Calculated properties

Compound, Space group, Case, Functional, Remark, Binding energy Eb (positive values indicate an attractive interaction) [eV]
Mo, Im-3m, "Al-B pair (Al on Mo's site and interstitial B), 108-site supercell, 3.51 Å apart, sharing 2 host neighbours, B beside 6 Mo", r2SCAN meta-GGA, "not checked against measurements; too high if a lone guest has a lower form; the interaction reaches far, so further shells and periodic images may matter", 0.122